First-principles data

Crystal  Space group  System  measured  Functional  Remark  Result
pyrochlore indium disilicate  -  +5.4% shear strain between [001] and [110]  -  DD-r²SCANH  -  calculated energy gap 4.89 eV
MgGeN2  R-3m  +0.5% uniaxial strain along [1-100]  -  WC  -  volume 9.8 Å3/atom
ordered Zr0.5Ti1.5CoNiGe2  Pm, no. 6  at 1.5 GPa  -  hybrid DFT (HSE06)  -  volume 13.9 Å3/atom
thallium gallium fluoride TlGaF6  R-3, no. 148  +1.5% biaxial strain in the (0001) plane  -  G0W0+BSE  -  binding energy of the lowest Q = 0 exciton 1.067 eV; photon energy of the first optically allowed exciton resonance 5.992 eV; 589 nm refractive index with excitonic contributions included 1.552
Ta2Co3Al  Cmmm  -  -  SOGGA  -  calculated energy gap 0.00 eV
lanthanum gold scandium oxide LaAu2ScO4  C2/m, no. 12  -  -  optPBE-vdW  -  formation enthalpy -2.36 eV atom⁻¹
LaBiSc2O6  Pmn21  -  -  DFT (PBEsol)  -  formation enthalpy -3.05 eV atom⁻¹
strontium bismuth bromide Sr4BiBr5  C2/m, no. 12  -  -  DFT (PBEsol)  -  formation enthalpy -1.93 eV atom⁻¹
PdAu3Ga6  P3m1  -  -  DFT (r2SCAN)  -  volume 18.3 Å3/atom
PdAgZnAl intermetallic  P4/nmm, no. 129  -  -  DFT (r2SCAN)  -  volume 14.9 Å3/atom
Ru4CoIr7 intermetallic  C2, no. 5  -1.2% uniaxial strain along [010]  -  DFT (r2SCAN)  -  unit cell dimension a 8.903 angstrom; unit cell dimension b 7.959 angstrom; lattice parameter c 4.665 angstrom; theoretical density 18.44 g/cc; ⟨d_NN⟩ 2.634 angstrom; smallest first-neighbour distance of ruthenium 2.632 angstrom
Sn6SSeTe4  Cm, no. 8  on the lattice of Pb6SSeTe4  -  evGW0@PBEsol  -  calculated energy gap 0.31 eV
YCuZnGe2  I4mm  -  -  DFT (PBEsol)  -  DOS within ~0.2 eV of E_F 0.280 states/eV per atom
Hf6ZrTiN2  I4/mmm  -  -  PBEsol+DMFT  -  largest paramagnetic-state d-shell local moment at long times 0.417 Bohr magnetons; largest unscreened (instantaneous) d-shell local moment 1.676 Bohr magnetons; effective mass enhancement 1.110
Au5Sn intermetallic  R32, no. 155  +1.5% shear strain between [0001] and [1-100]  -  DFT (r2SCAN)  -  reflectivity at 589 nm 72.00 %; refractive index at 589 nm 1.711; extinction coefficient at 589 nm 4.135; refractive index at 193 nm 1.491; extinction coefficient at 193 nm 1.682
LaAsS  Pnma, no. 62  -  -  mBEEF  doubtful  extinction coefficient at 589 nm 1.784
TaCo5Zn4 intermetallic  P4/mmm, no. 123  -  -  DFT (PBEsol)  -  DOS within ~0.2 eV of E_F 0.971 states/eV per atom; spin polarization near E_F -41.81 %; largest local magnetic moment (spin contribution) 0.767 Bohr magnetons
CsHg intermetallic  Pm-3m, no. 221  -  -  hybrid DFT (HSE06)  -  formation enthalpy -0.14 eV atom⁻¹
CdBAsO5  P3_121, no. 152  on the lattice of CaBAsO5  -  DFT (r2SCAN)  -  calculated minimum vertical band gap 1.961 eV
V4Pd5Pt3 intermetallic  C2, no. 5  +3% biaxial strain in the (001) plane  -  OFR2  -  calculated energy gap 0.00 eV
Al7Sb5As2  R3m, no. 160  +2% biaxial strain in the (0001) plane, other dimensions held  -  DFT (r2SCAN)  -  ⟨d_NN⟩ 2.617 angstrom; smallest first-neighbour distance of antimony 2.678 angstrom; longest Sb–neighbour distance in the first coordination sphere 2.691 angstrom
HfMo6P4  P-6m2  at 1.5 GPa  -  hybrid DFT (HSE06)  -  volume 14.4 Å3/atom
In3Ga3Sb2As4  P3m1  -  -  DFT (PBEsol)  -  lowest zone-center optical phonon frequency (negative if imaginary) 24.01 cm-1
Sc2CI2  P-3m1, no. 164  -  -  r²SCAN+D3(BJ)  -  C33 49.35 GPa; C44 10.77 GPa; ν (Hill average) 0.247
yttrium nickel zinc germanide Y2Ni3ZnGe4  P-4m2, no. 115  at 8 GPa  -  N12  -  DOS within ~0.2 eV of E_F 0.347 states/eV per atom
Al7P4Sb3  R3m, no. 160  -  -  DFT (r2SCAN)  -  formation enthalpy -0.44 eV atom⁻¹
iron germanide Fe13Ge3  Pm-3m, no. 221  -0.75% biaxial strain in the (001) plane  -  PBEsol+DMFT  -  largest paramagnetic-state d-shell local moment at long times 2.296 Bohr magnetons; largest unscreened (instantaneous) d-shell local moment 2.564 Bohr magnetons
VTi2Si3C6  P3m1  at 8 GPa  -  HSE12s  -  calculated energy gap 0.00 eV
Mo2ReSnS8  Pmm2  Pmm2 order with 0% unlike pairs  -  DFT (r2SCAN)  doubtful: it includes the strain energy of another functional's geometry  energy difference ΔE with respect to the Pmm2 arrangement having 57% dissimilar-atom pairs -79.42 meV/atom
manganese boride Mn3B4  Immm, no. 71  -2.4% biaxial strain in the (100) plane  unstrained Mn3B4 (Immm): band gap = 0 eV (metallic, no gap)  DFT (PBEsol)  -  calculated energy gap 0.00 eV
Co5Ni4 intermetallic  I4/mmm, no. 139  +1.5% shear strain between [001] and [110]  -  DFT (PBEsol)  -  net magnetic moment μ 1.17 μ_B/atom
MnNi5 intermetallic  Cmmm, no. 65  -  -  DFT (PBEsol)  -  net magnetic moment μ 0.98 μ_B/atom